Calculated properties

Compound	Space group	Theory	Result	measured
Ag2Te3	C2, #5	r²SCAN+rVV10	average volume per atom 28 Å3/atom	-
GeNbS2	P63/mmc	DFT (PBE)	net magnetic moment μ 0.0 μB/atom	-
O2PdRb2	Immm, #71	r2SCAN meta-GGA	maximum phonon frequency ω_max at the Gamma point (no NAC) 514 1/cm; wavenumber of the most intense infrared absorption band 429 1/cm; fraction of the total IR intensity in the strongest line 68 %; I_IR of the most intense line 1366 km/mol per formula unit; volume-normalized sum of all IR mode intensities 21.22 km/mol per Å³	-
CuP3Si2	Imm2, #44	PBEsol, at 300 K with vibrations	V(300 K) from PBEsol including phonons 17.81 Å3/atom	-
KNbSe2	P6_3/mmc, #194	DD-r²SCANH with spin-orbit coupling	excess of the smallest direct bandgap over the fundamental bandgap at the DD-r2SCANH level 0.19 eV	-
Re3Tc	Pm-3m	time-dependent LDA	main peak position of the TDDFT energy-loss function 29.0 eV	-
CuLiPd2	P4/mmm, #123	r2SCAN meta-GGA	lowest principal value of ρ_e-ph at 300 K from the r2SCAN functional 3.53 micro-ohm cm; resistivity ratio of the least conductive to the most conductive direction at the r2SCAN level 1.14; phonon-limited resistivity at 77 K from the Ziman formula (r2SCAN) 0.68 micro-ohm cm; temperature coefficient of resistivity (TCR) due to electron-phonon scattering at 300 K, calculated with r2SCAN 0.359 % per K; Drude relaxation time at 300 K (r2SCAN) 42.3 fs; plasma energy ħω_p (r2SCAN) 5.49 eV	-
SbZr2	I4/mmm, #139	isotropic Eliashberg theory in PBEsol	superconducting transition temperature from isotropic Eliashberg theory 1.6 K	-
NaSrSbF6	P3	r2SCAN meta-GGA	net magnetic moment μ 0.0 μB/atom	-
AgHgPd2	I4/mmm, #139	r2SCAN meta-GGA	volumetric mass density 12.94 g/cm³; energy relative to the most stable decomposition products -13 meV/atom; cohesion energy 3.08 eV per atom; electronic density of states at the Fermi level N(E_F) 0.24 per eV per atom	-
Bi2O2(TeO3)	Cm	r²SCAN+rVV10	formation energy from the elements -1.3 eV per atom	-
TlLaSe2	P63/mmc	r²SCAN+rVV10	net magnetic moment μ 0.0 μB/atom	-
rubidium disilicate	C2/c, #15	r²SCAN+rVV10	volumetric mass density 3.34 g/cm³; energy relative to the most stable decomposition products 11 meV/atom; cohesion energy 5.59 eV per atom	Rb2Si2O5 (amorphous): density 3.275 g/cm³
LaCuTeSe	Pmmn	r2SCAN meta-GGA	formation energy from the elements -1.3 eV per atom	-
AlMg2Sc	P4/mmm, #123	r²SCAN, for the best-conducting or the mean polarisation	lowest plasmon resonance energy (max-conductivity or avg. polarization) 12.98 eV	-
LiGdReH6	R3m	r2SCAN meta-GGA	average volume per atom 10 Å3/atom	-